Calculated properties

formula & symmetry & method & DOS near E$_{F}$ (about ±0.2 eV) [states/eV per atom] \\
\hline
Ti$_{4}$ZnSiC$_{2}$ & No. 187 & vdW-DF2 & 0.539 \\